r2SCAN+rVV10 gives SiCl₂ adsorbed on the clean α-Al₂O₃(0001) surface (coverage 0.73 per nm², reacted: split into Si (on O) and 2 × Cl (on Al), 2 Si-Cl bonds opened) a net Bader charge on the adsorbate's original atoms of 0.03 e and a vacuum level shift on adsorption of 1.55 eV.
DFT (r2SCAN) predicts that a Zn atom (bonded to 3 O; to 4 O without the defect; 1.71 Å from the defect) at an O vacancy holding one H (charge -1; as H on metal; the missing O was bonded to 1 In and 2 Ga; nearest metals Zn at 1.7 Å, In at 1.8 Å, In at 2.3 Å, In at 2.4 Å and Ga at 3.5 Å) in amorphous InGaZnO_x (In/Ga/Zn molar ratio 4/1/1) (remark: such values missed their lab check; a learned potential made the glass; metals trap two of the electrons, and in HSE06 such forms are almost never as stable as charge +1) has a quadrupole coupling C_Q of ⁶⁷Zn of -14.8 MHz and a field-gradient asymmetry η of 0.71.
r2SCAN-D4//ωB97X-D3(BJ) predicts that the ionizing electron–Mo(C₆H₆)₂ collision producing Mo(C₆H₆) + C₆H₆⁺ + 2e in the gas phase (remark: not checked against measurements) has a thermochemical threshold energy at 0 K of 12.55 eV.
DFT (r2SCAN) predicts that an O atom (bonded to 2 In, 1 Ga and 1 Zn; 2.96 Å from the defect) at interstitial H (charge -1; as a hydroxyl; nearest metals Ga at 2.4 Å, Ga at 2.5 Å, Zn at 2.8 Å, Ga at 2.9 Å and Ga at 3.1 Å) in InGaZnO₄ with an amorphous structure (remark: not checked against measurements; a learned potential made the glass; metals trap two of the electrons, and in HSE06 such forms are almost never as stable as charge +1; without the cell's charged background, about 0.2 eV higher per unit of positive charge; with the core hole its sign may differ) has an initial-state O 1s binding-energy shift (relative to its element's mean in the defect-free film) of 0.15 eV and an initial-state O 1s binding-energy shift (relative to the same atom without the defect) of 0.07 eV.
r2SCAN+rVV10 predicts that trichloro(cyclopentadienyl)hafnium adsorbed on a full inhibitor layer of bis(dimethylamino)dimethylsilane (bound by SiMe2(NMe2)2 + H* → SiC4H12N* + C2H7N; 2.1 per nm²), less one molecule per cell, on amorphous SiO₂ film surface with an areal OH density of 4.1/nm² (slab cell with a surface area of 1.45 nm²) (remark: not checked against measurements; one patch of a glass that a learned potential made; the reference layer relaxed to a lower form; the slab has a lower form) has a molecular adsorption energy (negative if bound) of -0.71 eV.
HSE06-D3//r2SCAN+rVV10 gives Hf(OEt)4 adsorbed on 4H-SiC(0001), with one OH on each top Si atom (molecular adsorbate, areal density 0.56 nm⁻²) (remark: not checked against measurements; an idealized termination; counts from the monomer, though the vapour can be largely dimers; at best metastable, as a reacted form is lower in r2SCAN+rVV10) an adsorption energy (negative if bound) of -1.22 eV.
DFT (r2SCAN) predicts that ZrO₂:Al,Y (P21/c monoclinic), Al on 3.12% and Y on 3.12% of cation sites, compensating vacancies on 1.56% of O sites (fully relaxed Zr₃₀AlYO₆₃ supercell, one special quasi-random structure) (remark: not checked against measurements) has an energy relative to the polar Pca21 phase of -44.1 meV per formula unit.
hybrid DFT (HSE06) predicts that an O atom (bonded to 1 Si at 1.65 Å and 2 Al at 1.79 to 1.80 Å; 1.6 Å into the amorphous Al2O3 from the interface) in a stack of a-Al₂O₃-coated a-SiO₂ (remark: one small model of the interface) has an intrinsic-atomic-orbital (IAO) charge of O (ground state) of -0.89 e.
RPBE + transition-state theory with a kT/h prefactor gives Si_2O≡Si dangling bond near the Si(001)/Al₂O₃ interface (0.6 Å into the Si from interface 1, the upper (001) face of Si against Al2O3, total charge 0, reaction: Si• + HF → Si-F + H) (remark: one path at one site in one model; a route with other bond changes is lower; the released atom ends up bonded, not free; not checked against measurements) a log10 of the zero-point-corrected forward rate per second (at 125 °C) of -1.0, a log10 of the zero-point-corrected forward rate per second (at 400 °C) of 4.9, a log10 of the zero-point-corrected reverse rate per second (at 125 °C) of -4.3 and a log10 of the zero-point-corrected reverse rate per second (at 400 °C) of 3.0.
ωB97X-D3(BJ) predicts that gaseous SiCl3(NH2)⁻ (doublet, anion of: aminotrichlorosilane) has a Hirshfeld charge on the Si atom of 0.17 e, a least positive Hirshfeld charge on one Cl atom of -0.35 e, a most positive Hirshfeld charge on one Cl atom of -0.28 e, a Hirshfeld charge on the amido ligand of -0.18 e, a Hirshfeld spin population on the Si atom of 0.57 and a lowest Hirshfeld spin population on one Cl atom of 0.07.
ωB97X-D3(BJ) gives gaseous HfCpF (name: (cyclopentadienyl)fluorohafnium) a shortest Hf-C distance (center to ligand) of 2.507 Å, a longest Hf-C distance (center to ligand) of 2.539 Å, a Hf-F distance of 1.926 Å and a Cp-Hf-F angle of 179 degrees.
r2SCAN+rVV10 gives a C atom (bonded to 3 H and N; one of 8 alike) of intact adsorbed Ti(NMe2)4 on Ir(111), with a quarter layer of O in fcc hollows (2×2) (coverage 0.98 per nm²) (remark: partly dissociated, with a bond stretched by over 18%) a shortest bond length C-H of 1.08 Å, a longest bond length C-H of 1.10 Å, a bond length C-N of 1.47 Å and a height above the adsorbate-free surface's top heavy atom of 1.9 Å.
ωB97M-V//PBE0-D3(BJ) gives the gas-phase reaction Ti(iPr)Cl3 → TiHCl3 + propene (remark: not checked against measurements) a reaction enthalpy at 298 K of 136.3 kJ/mol, a Gibbs energy of reaction at 298 K and 1 bar of 88 kJ/mol, a Gibbs energy of reaction at 500 K and 1 bar of 54 kJ/mol and a Gibbs energy of reaction at 700 K and 1 bar of 20 kJ/mol.
r2SCAN-D4//ωB97X-D3(BJ) gives the dissociative attachment process e + ZrHCl₂ → Cl + ZrHCl⁻ in the gas phase (remark: not checked against measurements) a thermochemical threshold energy at 0 K of 4.37 eV.
DD-RSH-CAM predicts that Ni on B's site in zinc-blende BP (space group F-43m) (remark: this method missed its lab check) has a highest stable charge of 1 e and a lowest stable charge of -1 e.
DFT (r2SCAN) predicts that O on N's site next to Y on Al's site in wurtzite AlN (space group P63mc) (in its lowest form at each charge) (remark: not checked against measurements) has a relaxation volume (charge -1, Fermi level at the valence band top) of 17.8 Å³, a relaxation volume (charge -1, Fermi level at the conduction band bottom) of 11.1 Å³, a slope of the formation energy with tensile biaxial strain in the (001) plane (charge -1, Fermi level at the valence band top) of -439 meV/%, a slope of the formation energy with tensile strain under uniaxial stress along [100] (charge -1, Fermi level at the valence band top, minimum over orientations) of -166 meV/% and a slope of the formation energy with tensile strain under uniaxial stress along [100] (charge -1, Fermi level at the valence band top, maximum over orientations) of -151 meV/%.
DFT (r2SCAN) predicts that a Ga atom (bonded to 4 O; 3.41 Å from the defect) at interstitial H (charge -1; as H on metal; nearest metals Ga at 1.6 Å, Ga at 2.4 Å, In at 2.4 Å, Zn at 2.5 Å and Zn at 3.2 Å) in amorphous InGaZnO_x (In/Ga/Zn molar ratio 1/1/2) (remark: such values missed their lab check; a learned potential made the glass; usually not the lowest form at this charge; the sign means little, as η is near 1) has a quadrupole coupling C_Q of ⁷¹Ga of -8.2 MHz and a field-gradient asymmetry η of 0.96.
optB88-vdW//rev-vdW-DF2 predicts that the reaction Rh(CO)* → Rh* + CO* on Rh(111) precovered with 9.9 AlCl per nm² (lateral cell area: 1.01 nm²) (remark: the same calculation in rev-vdW-DF2 missed its lab check on clean surfaces' barriers; the surface itself rearranges; the layer rearranges into a higher form than its reference, and a lower one may exist) has an activation barrier from the adsorbed reactant of 1.38 eV.
RPBE predicts that fluorite-type AuIn₂ (remark: not checked against measurements) has an electron-phonon coupling constant λ of 0.446, a transport electron-phonon coupling constant λ_tr of 0.399 and a logarithmic average phonon energy ω_log of 7.67 meV.
transition-state theory on optB88-vdW//r2SCAN+rVV10 predicts that bis(cyclopentadienyl)dimethylhafnium adsorbed on a full inhibitor layer of bis(dimethylamino)dimethylsilane (bound by SiMe2(NMe2)2 + H* → SiC4H12N* + C2H7N; 1.7 per nm²), less one molecule per cell, on amorphous HfO₂ film surface with an areal OH density of 6.7/nm² (slab cell with a surface area of 1.19 nm²) (remark: not checked against measurements; one patch of a glass that a learned potential made; with estimated vibrations) has a Arrhenius activation energy of molecular desorption (250 °C) of 1.25 eV, a log10 of the rate constant of molecular desorption in s⁻¹ (150 °C) of 2.9, a log10 of the rate constant of molecular desorption in s⁻¹ (250 °C) of 5.8 and a log10 of the rate constant of molecular desorption in s⁻¹ (350 °C) of 7.7.
ωB97M-V//ωB97X-D3(BJ) gives the gas-phase ion-pair formation e⁻ + SnH(OMe)3 → SnH(OMe)2⁻ + OCH3⁺ (rearranged) + e⁻ (remark: not checked against measurements) a thermochemical threshold energy at 0 K of 7.81 eV.
r2SCAN+rVV10 on r2SCAN geometries gives an extra Sn atom in fluorosilicate glass (SiOF) with 7% F (defect charge +2, EF at mid-gap, mean over cells (lowest-energy site in each)) (remark: not checked against measurements; the glass is a bond-switching model) a solution energy (against bulk Sn) of 2.87 eV and a solution energy (against a free Sn atom) of -0.52 eV.
ωB97M-V/C-PCM//B3LYP-D4 predicts that the aqueous cleavage of the Si-Ge bond of Si(GeH3)(OH)2-GeH3 (a cluster model of SiGe) by OH⁻ with N(CH3)4⁺ (3 further explicit waters, etchant at 1 mol/L, its parts already together, associative path) (remark: this method missed its lab check) has a Gibbs energy of the product complex relative to the separated reactants (25 °C) of -116.4 kJ/mol.
r2SCAN+rVV10 gives one Ta atom on free-standing monolayer 1H-MoS2 with two neighbouring S vacancies in the upper face (where it lands from above) (remark: this method missed its lab check) a height above the sheet's mid-plane of 1.86 Å.